DFT results

clean diamond(001)-2×1, neutral Si atom on C's site, 1.01 nm² cell
functional: r²SCAN+rVV10
remark: its electronic state is in doubt
mean Si–host bond length in the third atomic layer (between the dimer rows): 1.77 Å